TASK gives the Ga_Si defect near the interface of Si3N4 with the polar faces of GaN (5.6 Å into amorphous Si3N4 from interface 1 (Ga face, (0001), of GaN), site bonded to 4 N) (remark: one site in one model; the glass itself may hold the carrier; includes a wider rearrangement of the stack; involves a charge at which the stack's own anions bond to each other; its depth differs with its charge; the same calculation in HSE06 missed its lab check) a (+1/-1) charge transition level above the VBM of GaN of 0.91 eV.
HSE06 ΔSCF on r2SCAN geometries gives Sb replacing Ga in 3C-GaP (charge 0, atom: Ga with 4 P at 2.36 to 2.39 Å, 4.1 Å from the defect) (remark: such values missed their lab check, which had only other elements; one k-point can split like atoms by about 0.3 eV) a Ga 2p binding energy shift with respect to the pristine bulk of 0.12 eV.
r²SCAN gives O on N's site next to a vacancy of N in wurtzite GaN (space group P63mc) (net spin 1 μB at charge +1 and 0 μB at charge 0) (remark: such values missed their lab check) a FWHM at 0 K of the luminescence from hole capture by a centre of charge 0 of 0.39 eV.
r2SCAN on HSE06 geometries predicts that Hf replacing Ga adjacent to Be replacing Ga in monoclinic Ga2O3 (charge +1, spin 1/2, on the Ga site with 4 O at a mean 1.84 Å and the Ga site with 6 O at a mean 2.00 Å, about C1 symmetry, nucleus: Ga with 4 O at 1.83 to 1.88 Å, 3.35 Å from the atom with the most spin) has an e²qQ/h for ⁶⁹Ga of 21.2 MHz and a Voronoi atomic spin population ρ of 0.000 electrons.
r²SCAN gives Ga on As's site next to N on As's site in zinc-blende GaAs (space group F-43m) (charge -2, Cs symmetry, atom: the defect's N, with 4 Ga as neighbours) an Einstein frequency along the stiffest axis (all other atoms fixed) of 468 cm⁻¹, a second-highest vibrational wavenumber from the single-atom partial Hessian (all other atoms frozen) of 439 cm⁻¹ and an Einstein wavenumber along the softest principal axis (all other atoms fixed) of 399 cm⁻¹.
optB88-vdW//rev-vdW-DF2 gives SiH2I2* ⟶ SiHI2* + H* on a 5.1 nm⁻² F-precovered, Si-terminated PtSi(011) surface (b < a < c) (cell cross-section 1.58 nm^2) (remark: the same calculation in rev-vdW-DF2 missed its lab check on clean surfaces' barriers) a transition-state energy relative to the separately adsorbed products of 0.50 eV.
G0W0@ωB97X-D3(BJ)//ωB97X-D3(BJ) gives gaseous AlMe2(SiH3) (name: dimethyl(silyl)aluminium) a binding energy of the occupied level numbered 1 from the HOMO, degenerate sets counted once of 9.5 eV.
ωB97M-V//ωB97X-D3(BJ) predicts that the gas-phase dissociative ionization e⁻ + NbF5(SMe2) → NbF5⁺ + Me2S + 2 e⁻ (remark: not checked against measurements) has a thermochemical threshold Eth(0 K) of 14.12 eV.
RPBE on r2SCAN+rVV10 geometries gives a short-circuited Mo(110)/wurtzite Al0.67Sc0.33N(0001)/Mo(110) capacitor (8 cation planes thick, ordered alloy with zigzag chains of the rarer cation, bcc Mo strained to fit the film, abrupt single-domain model, with Sc in place of all the outermost cations at its top interface) (remark: not checked against measurements) an energy difference between polarization states (up minus down) of 0.03 J/m2.
r2SCAN+rVV10 gives layered hexagonal ZnO doped with 8.33 cat% Be, held flat (pinned to the wurtzite polymorph's (0001) surface mesh, biaxial in-plane strain of 0%, cation disorder from a single Zn44Be4O48 SQS) an average effective coordination number of Zn of 3.3, a mean bond length around Zn of 1.889 angstrom, an average effective coordination number of Be of 3.0, a mean bond length around Be of 1.542 angstrom, an average effective coordination number of O of 2.9 and a mean bond length around O of 1.817 angstrom.
RPBE//rev-vdW-DF2 predicts that Al(CH3) adsorbed on the Cl-precovered (4.0 nm⁻²), Al/Rh-terminated RhAl(110) surface (cell cross-section 1.01 nm^2) (remark: the same calculation in rev-vdW-DF2 missed its lab check on clean surfaces) has a formation energy, ΔE_form, using solid Al, CH4 gas and H2 gas as references of -0.61 eV and a ΔΔE_ads vs. clean surface (positive = weaker binding) of 0.03 eV.
transition-state theory with Eckart tunneling on ωB97M-V//ωB97X-D3(BJ) predicts that the protonolysis reaction WO(OH)2Cl2(g) + H2O(g) → WO(OH)3Cl(g) + HCl(g) (remark: this method missed its lab check on rates) has a common logarithm of the limiting high-pressure reaction probability per collision at 100 °C of -5.2, a common logarithm of the limiting high-pressure reaction probability per collision at 200 °C of -5.1, a common logarithm of the limiting high-pressure reaction probability per collision at 300 °C of -5.0 and a common logarithm of the limiting high-pressure reaction probability per collision at 400 °C of -4.9.
RPBE//r2SCAN+rVV10 predicts that the etch step (*Ge)3Ge(NH2) + HCl(g) → (*Ge)2GeCl(NH2) + *GeH (HCl breaking the Ge-Ge back bond) on Ge(111), with one H on each top Ge atom (1.25 nm² cell) (remark: not checked against measurements; a proton is already shared or passed in the adsorbed state) has an adsorption energy of the unreacted molecule (negative = exothermic) of -0.23 eV.
GGA-PBEsol predicts that the band of the C-H stretch of CH3 bonded to Mo and Si (the 2nd highest in wavenumber of 3 such; one mode per cell) at the reacting site before the step F* + SiMe3* → SiMe3F (earlier: SiMe3F dissociates at its bond to F) on pristine Mo(110) (supercell cross-section 1.1 nm²) has an average length of the bonds undergoing the stretching vibration of 1.144 angstrom.
HSE06 on r2SCAN geometries predicts that an O atom (bonded to 1 In, 1 Ga and 1 Zn; 1.71 Å from the defect) at an O vacancy holding two H (charge +2; as one H on metal and a hydroxyl; the missing O was bonded to 4 Zn; nearest metals Zn at 1.8 Å, Zn at 2.1 Å, Zn at 2.7 Å, Zn at 2.9 Å and Ga at 3.5 Å) in amorphous In-Ga-Zn oxide (In:Ga:Zn = 1:3:6) (remark: such values missed their lab check; a learned potential made the glass) has a C_Q(¹⁷O) of 3.43 MHz.
r²SCAN gives interstitial O near the interface of monoclinic ZrO2(001) on amorphous SiO2 (4.1 Å into the amorphous SiO2 from interface 1, bonded to 2 Si at charge 0, bonded to 2 Si at charge -2) (remark: one site in one model; shallow levels aren't counted; includes a wider rearrangement of the stack; the defect moves or rebonds away from this site; its depth differs with its charge) a q_stable at EF = E_VBM of monoclinic ZrO2 of 0.00 e and a stable charge state for a Fermi level at the conduction band bottom of monoclinic ZrO2 of -2 e.
r2SCAN on HSE06 geometries gives N on O's site next to a vacancy of Y in cubic Y2O3 (space group Ia-3) (charge 0, spin 1, on the Y site with 6 O at a mean 2.28 Å, about C1 symmetry, nucleus: O with 1 N at 1.26 Å and 2 Y at 2.61 to 2.63 Å, 1.26 Å from the atom with the most spin) (remark: in a test radical the isotropic part was over 25% off the all-electron value) an isotropic ¹⁷O hyperfine constant A_iso of -40.3 MHz and an electron–nuclear dipolar coupling constant T for ¹⁷O (A∥ = A_iso + 2T) of 24.9 MHz.
PBEsol on HSE06 geometries gives interstitial N adjacent to Sc replacing Al in wurtzite AlN (charge +1, spin 1, about Cs symmetry, nucleus: Al with 4 N at 1.84 to 1.91 Å, 2.6 Å from the atom with the most spin, mean of 2 alike) a ²⁷Al nuclear quadrupole coupling constant (NQCC) of 12.9 MHz and a Voronoi atomic spin population ρ of 0.035 electrons.
RPBE//r2SCAN+rVV10 predicts that the reaction HCl(g) → Cl(surface) + 1/2 H2(g) on initially unpassivated In0.5Ga0.5As(110) with chlorine adsorbed to an areal density of 16.5 atoms/nm² (1.46 nm^2 surface supercell) (remark: r2SCAN+rVV10 missed its lab check on metals; a rebuilt layer, which a real surface needn't reach; the alloy is an ordered stand-in) has an average reaction energy from zero to this coverage of -0.22 eV.
HISS predicts that interstitial N in monoclinic ZrO2 (space group P21/c) (net spin 0 μB at charge +3 and 1 μB at charge +2) (remark: such values missed their lab check) has a Franck–Condon relaxation energy in charge state +3 after a vertical transition from charge state +2 of 1.44 eV, a mean number of phonons emitted (Huang–Rhys factor) on relaxing in charge state +3 from the charge +2 geometry of 27, an effective phonon energy at charge +3, +3/+2 configuration coordinate of 50 meV, a Franck–Condon relaxation energy in charge state +2 after a vertical transition from charge state +3 of 1.50 eV, a mean number of phonons emitted (Huang–Rhys factor) on relaxing in charge state +2 from the charge +3 geometry of 29 and an effective phonon energy at charge +2, +3/+2 configuration coordinate of 48 meV.
DD-PBE0 + transition-state theory with r2SCAN prefactors gives oxygen vacancy in 5:1:3 amorphous In-Ga-Zn oxide (In:Ga:Zn cation ratio) (mean across sites) (remark: a learned potential made the glass; not checked against measurements; leaves out hops that are too fast for the theory, which lowers the mean) a log10 vacancy hopping rate [s⁻¹], lowest-Ea jump, charge +2, 100 °C of 3.2.
harmonic transition-state theory on r2SCAN+rVV10//rev-vdW-DF2 gives Al(CH3)3F* + WF5* → Al(CH3)2F* + W(CH3)F5* on W(110) (remark: the same calculation in rev-vdW-DF2 missed its lab check on barriers; a bond is so stretched that an adsorbate may be little more than its pieces; a lower path, on which other bonds change too, may exist; the path's real top is probably higher; only an estimate, as no saddle converged; further bonds break past the saddle) a lg(k_rev/s⁻¹) at 300 °C, site-normalised, unit coverages of 7.9.
RPBE//rev-vdW-DF2 predicts that the reaction of gaseous TaBr5 with 5 N2H4(g) to give solid TaN, 2 N2(g), 5 HBr(g) and 5 NH3(g) (remark: this method missed its lab check, putting depositions too far uphill) has an electronic energy of reaction of -4.30 eV, a free energy of reaction, ΔGr, at 200 °C and a partial pressure of 1 bar for each gas of -9.08 eV, a free energy of reaction, ΔGr, at 300 °C and a partial pressure of 1 bar for each gas of -9.89 eV and a free energy of reaction, ΔGr, at 400 °C and a partial pressure of 1 bar for each gas of -10.69 eV.
HISS predicts that near-interface N_O in an a-SiO2/a-InGaZnO4 stack (1.1 Å into the a-InGaZnO4 from interface 2) (remark: one site in one model; a metastable level in HSE06; includes a wider rearrangement of the stack; the same calculation in HSE06 missed its lab check) has an ε(+2/+1) − E_VBM, a-InGaZnO4 of 2.01 eV and an ε(+1/0) − E_VBM, a-InGaZnO4 of 1.61 eV.